Simulation summary

orthorhombic antimony triselenide by r2SCAN+D3(BJ) => lowest optical phonon at the zone centre (negative if imaginary) 17.65 cm⁻¹
ScO2 (C2/m), +3% uniaxial strain along [100] by HSE06 => lowest optical phonon at the zone centre (negative if imaginary) 205.5 cm⁻¹
trigonal Zr$_3$S$_2$Se$_4$ (P$\bar{3}$m1, No. 164) by LDA => lowest optical phonon at the zone centre (negative if imaginary) 23.48 cm⁻¹
monoclinic Zn$_3$CdO$_2$S$_2$ (C2, No. 5), +3% biaxial strain in the (001) plane, other dimensions held by r²SCAN => lowest optical phonon at the zone centre (negative if imaginary) 83.26 cm⁻¹
hexagonal ZrNi$_6$Si$_4$ (P$\bar{6}$m2, No. 187) by r²SCAN => lowest optical phonon at the zone centre (negative if imaginary) 112.0 cm⁻¹
tetragonal Ba$_2$Zn$_2$As$_2$O (I4/mmm, No. 139) by r²SCAN => lowest optical phonon at the zone centre (negative if imaginary) -46.32 cm⁻¹
orthorhombic Ag$_2$POF$_5$ (Imm2, No. 44) by r²SCAN => lowest optical phonon at the zone centre (negative if imaginary) -53.18 cm⁻¹, mean electronic relative permittivity 2.281, long-wavelength refractive index (mean over directions) 1.510
orthorhombic Mn$_2$B$_2$Si (Cmmm, No. 65) by r²SCAN => lowest optical phonon at the zone centre (negative if imaginary) 179.3 cm⁻¹